Simulation summary

formula & space group & method & result \\
\hline
orthorhombic Cu2CdSiSe4 & Pmn21 & r²SCAN & high-frequency relative permittivity 8.14 \\
ZrNbGe2Sb2 & P4mm & phonons alone in PBEsol, at 300 K & electron λ_mfp(300 K) 11.4 nm \\
tetragonal Li-Ir-Sn compound LiIrSn4 & I4/mcm & r²SCAN & volume-normalized absorption cross-section of a small spherical particle in water, averaged over λ = 700–1350 nm 2.3 μm² per μm³; volume-normalized absorption cross-section of a small spherical particle in water, averaged over λ = 400–700 nm 9.7 μm² per μm³ \\
monoclinic RuAsP & P2/m & r²SCAN & mean atomic volume 15.7 Å3/atom \\
tetragonal GaTh2N2 (gallium thorium nitride) & P4/nmm & r2SCAN+rVV10 & theoretical density 10.38 g cm⁻³; decomposition energy (negative if stable) 179 meV/atom; crystal binding energy relative to isolated atoms 6.44 eV per atom; D(EF) 0.47 per eV per atom \\
YSc2S3 & P63/mmc & r²SCAN & theoretical density 4.02 g cm⁻³; decomposition energy (negative if stable) 29 meV/atom; crystal binding energy relative to isolated atoms 5.65 eV per atom; D(EF) 0.53 per eV per atom \\
anti-K2NiF4-type K4OBr2 & - & r2SCAN+rVV10 & theoretical density 2.60 g cm⁻³; crystal binding energy relative to isolated atoms 3.01 eV per atom \\
ScNi2Pb & Fm-3m & r²SCAN & mean atomic volume 15.7 Å3/atom \\
monoclinic InGa3Se4 (indium gallium selenide) & Pm & r2SCAN+rVV10 & decomposition energy (negative if stable) 11 meV/atom \\
hexagonal CaPtGe (calcium platinum germanide) & P-6m2 & GGA-PBEsol & formation energy -0.86 eV per atom \\
orthorhombic Li3AgS2 (lithium silver sulfide) & Ibam & a calculation of effective masses (r2SCAN on HSE06's structure, without spin-orbit coupling) & hole effective mass in the lightest direction 0.37 m₀; highest hole effective mass in any crystal direction 1.02 m₀; splitting between the top two valence bands at the VBM 0.51 eV; smallest splitting between the lowest and next conduction bands near the conduction band minimum 0.35 eV; minimum VB1–VB2 splitting over states near the VBM 0.43 eV \\
tetragonal Cd2SbI & I-42d & r2SCAN+rVV10, averaged at 300 K & direction-averaged hole mass 0.81 m₀ \\
monoclinic Tl4SeCl2 & Cc & r2SCAN+rVV10 & highest hole effective mass in any crystal direction 4.73 m₀; splitting between the top two valence bands at the VBM 0.47 eV; smallest splitting between the lowest and next conduction bands near the conduction band minimum 0.70 eV; minimum VB1–VB2 splitting over states near the VBM 0.25 eV; mean effective mass m* of the heavier charge carrier 0.72 m₀ \\
CsSnI3 & Pmmm & r²SCAN & effective mass of electrons 0.18 m₀ \\
Tl2Mn2ThSe5 & C2/m & r²SCAN & mean atomic volume 29.2 Å3/atom \\
NaRh2P2 & I4/mmm & r²SCAN & net spin moment 0.00 Bohr magnetons per atom \\